Simulation summary

formula, system, theory, remark, base-10 logarithm of the unimolecular rate constant from the adsorbed state in s⁻¹ at 250 °C
amorphous SiO₂ with 4.1×10¹⁴ OH/cm², "reaction O-[C3H9Si]* + Ru(acac)3 → O-Ru(acac)2* + [C3H9Si]acac (Ru(acac)3 = tris(acetylacetonato)ruthenium) at a full inhibitor layer of (dimethylamino)trimethylsilane (bound by SiMe3(NMe2) + H* → SiC3H9* + C2H7N; 2.8 per nm²), supercell area 1.45 nm², p_gas = 10 Pa", transition-state theory on rev-vdW-DF2//r²SCAN+rVV10, "not checked against measurements; crowded by its periodic images; from a constrained structure, not a true saddle; one patch of a glass that a learned potential made; the slab has a lower form; with estimated vibrations", -31.7
clean (111) surface of copper, "reaction [CHO2]* + HfCp(NMe2)3 → NMe2* + [CHO2]Hf(C5H5)(NMe2)2* (HfCp(NMe2)3 = (cyclopentadienyl)tris(dimethylamido)hafnium) at a full inhibitor layer of HCOOH (bound by HCOOH → CHO2* + ½ H2; 6.7 per nm²), less one molecule per cell,, supercell area 1.48 nm², p_gas = 10 Pa", transition-state theory on rev-vdW-DF2//r²SCAN+rVV10, not checked against measurements; an unconfirmed saddle; with estimated vibrations, 7.8
a-Si₃N₄ slab terminated by NH₂ (4.3 nm⁻²) and NH (4.3 nm⁻²), "reaction Mo(CO)6 → Mo(CO)5* + CO at a full inhibitor layer of 2,2,6,6-tetramethyl-3,5-heptanedione (enol) (bound by Hthd + NH2* → C11H19O2* + NH3; 1.7 per nm²), supercell area 1.16 nm², p_gas = 10 Pa", transition-state theory on ωB97M-V//r²SCAN+rVV10, "not checked against measurements; from a constrained structure, not a true saddle; its edge-sharing tetrahedra may be unusually reactive; one patch of a glass that a learned potential made; the slab has a lower form; with estimated vibrations", -41.6
clean (110) surface of tungsten, "reaction [CH2O]* + Mo(cht)(CO)3 → [CH2O]Mo(cht)(CO)2* + CO (Mo(cht)(CO)3 = tricarbonyl(cycloheptatriene)molybdenum) at a full inhibitor layer of trimethoxy(propyl)silane (bound by Si(nPr)(OMe)3 → SiC5H13O2* + CH2O* + ½ H2; 2.0 per nm²), supercell area 1.48 nm², p_gas = 10 Pa", transition-state theory on rev-vdW-DF2//r²SCAN+rVV10, "not checked against measurements; from a constrained structure, not a true saddle; the constraint may raise the top; with estimated vibrations", -11.8
a-Al₂O₃ surface covered with fluorine at 7.2 atoms/nm², "reaction aniline → NHPh* + H* (by N-H scission), supercell area 1.11 nm², p_gas = 10 Pa", transition-state theory on rev-vdW-DF2//r²SCAN+rVV10, this method missed its lab check on sticking probabilities; includes a rearrangement of the surface; one patch of a glass that a learned potential made; the slab has a lower form; with estimated vibrations, -3.9
Cu2O(100) with 5.6 bridging OH per nm² (a model of copper's native oxide), "reaction [C4H10O3P]* + Ru(tmm)(CO)3 → [C4H10O3P]Ru(tmm)(CO)2* + CO (Ru(tmm)(CO)3 = tricarbonyl(trimethylenemethane)ruthenium) at a full inhibitor layer of butylphosphonic acid (bound by BuPO3H2 + OH* → PC4H10O3* + H2O; 5.6 per nm²), less one molecule per cell,, 1.43 nm² cell, gas at 10 Pa", transition-state theory on rev-vdW-DF2//r²SCAN+rVV10, "not checked against measurements; from a constrained structure, not a true saddle; other bonds change too; the reference layer relaxed to a lower form; with estimated vibrations", -34.2
amorphous HfO2 with 6.7 OH per nm², "reaction [C2H5O]* + HfCp(NMe2)3 → NMe2* + [C2H5O]Hf(C5H5)(NMe2)2 (HfCp(NMe2)3 = (cyclopentadienyl)tris(dimethylamido)hafnium) at a full inhibitor layer of ethanol (bound by EtOH + OH* → C2H5O* + H2O; 5.9 per nm²), 1.19 nm² cell, gas at 10 Pa", transition-state theory on HSE06-D3(BJ)//r²SCAN+rVV10, "not checked against measurements; a higher saddle may lie on the way; from a constrained structure, not a true saddle; one patch of a glass that a learned potential made; the constraint may raise the top; with estimated vibrations", -24.5
clean (0001) surface of ruthenium, "reaction HfI4 → HfI4* (between the inhibitors) at a full inhibitor layer of butanal (bound by butanal → C4H7O* + ½ H2; 3.8 per nm²), supercell area 1.57 nm², p_gas = 10 Pa", transition-state theory on rev-vdW-DF2//r²SCAN+rVV10, "not checked against measurements; from a constrained structure, not a true saddle; the inhibitors move aside, over an unknown barrier; the top may be a constrained point on the way into the layer; with estimated vibrations", 8.9
pristine TiN(100), "reaction Mo(cht)(CO)3 → C10H7MoO3* + H* (by C-H scission, on the surface's metal atoms; Mo(cht)(CO)3 = tricarbonyl(cycloheptatriene)molybdenum), supercell area 1.16 nm², p_gas = 10 Pa", transition-state theory on optB88-vdW//r²SCAN+rVV10, r2SCAN+rVV10 missed its lab check on sticking probabilities; the adsorbed molecule has a nearly broken bond; with estimated vibrations, -2.9
"Si(100)-(2×1), with one H on each dimer atom", "reaction Si-H* + Mo(NMe2)4 → Si-NMe2* + MoH(NMe2)3 (Mo(NMe2)4 = tetrakis(dimethylamido)molybdenum), 1.18 nm² cell, gas at 10 Pa", transition-state theory on rev-vdW-DF2//r²SCAN+rVV10, "this method missed its lab check on sticking probabilities; an electron probably moves on adsorption; from a constrained structure, not a true saddle; with estimated vibrations", 4.4
hydroxylated m-ZrO₂(1̄11) with 4.5 bridging OH/nm², "reaction O-H* + Ru(tmm)(CO)3 → O-Ru(CO)3(tmm·H)* (Ru(tmm)(CO)3 = tricarbonyl(trimethylenemethane)ruthenium) at a full inhibitor layer of butanal (bound by butanal + H* → C4H9O*; 3.0 per nm²), supercell area 1.33 nm², p_gas = 10 Pa", transition-state theory on HSE06-D3(BJ)//r²SCAN+rVV10, "not checked against measurements; from a constrained structure, not a true saddle; the true top may be higher; with estimated vibrations", -2.5